Calculated properties

Ag1 Mo1 Sc2 in P4/mmm; r2SCAN; minimum Sc–Mo interatomic distance 2.85 angstrom; minimum Sc–Ag interatomic distance 2.99 angstrom